First-principles data

GGA-PBE predicts that the neutral Ge_Cu defect in stannite copper cadmium germanium selenide (32-atom cell, from the pure elements) has a defect formation energy of 1.54 eV.
DFT-LDA predicts that the (1 0 0) surface of lautite (CuAsS) (11.2 Å film) has a mean distance to the nearest neighbour of 2.221 Å, a distance between the film's outermost nuclei of 9.507 Å and a shortest distance between two atoms of 2.176 Å.
DFT-LDA gives a neutral Br-on-S antisite in demicheleite-(Br) (BiSBr) (Pnma) (24-atom cell, from the pure elements) (remark: doubtful: it includes the strain energy of another functional's geometry) a defect formation energy of 0.26 eV.
rev-vdW-DF2 gives boron arsenide (BAs) (P3m1) (remark: doubtful) a hole mass (harmonic mean over directions) of 0.283 m_e.
vdW-DF-C09 predicts that the (0 0 1) surface of zirconium titanate (ZrTiO₄) (P2/c) (10.3 Å film) (remark: doubtful: it includes the strain energy of another functional's geometry) has a surface energy of 1.36 J/m².
r2SCAN+rVV10 predicts that a sheet of CdI2-type FeBr2 (P-3m1) (5 layers) has a net moment of 1.33 μB per atom.
DFT-LDA gives the PbSnSeTe(112̄0) surface (R3m) (4.4 Å film) an ionization potential of 4.92 eV.
GGA-PBEsol gives the Mo_W defect in delta-tungsten mononitride (1 in 18) a density of states within about 0.4 eV of the Fermi level of 0.507 states/eV per atom.